PBEsol predicts that the band of the Si-H stretch of SiH bonded to three Si (3 modes per cell) at the reacting site after the step SiHCl3(g) → SiHCl2* + Cl* (at two bonded surface atoms (bare Si and bare Si)) on otherwise hydrogen-terminated Si(110) surface (supercell cross-section 1.3 nm²) (remark: the product may have lower forms) has a bond length averaged over the stretching bonds of 1.504 angstrom.